Computed values

rhombohedral CdAlSbSe (R3m), n-type conduction by r2SCAN+SOC (remark: The undoped crystal's own electrons and holes change the coefficient by 10 μV/K or more up to 10¹⁸ per cm³ at 900 K, and the second set's often at heavier doping and lower temperature too. Those values hang on the gap, and on giving electrons and holes the same relaxation time. r2SCAN usually makes a gap too narrow. HSE06 gives these bands a gap of 1.06 eV) -> absolute Seebeck coefficient S(T = 900 K) at doping level N = 1e+18 cm⁻³ -376 μV K⁻¹, absolute Seebeck coefficient S(T = 900 K) at doping level N = 1e+19 cm⁻³ -203 μV K⁻¹, absolute Seebeck coefficient S(T = 900 K) at doping level N = 1e+20 cm⁻³ -74 μV K⁻¹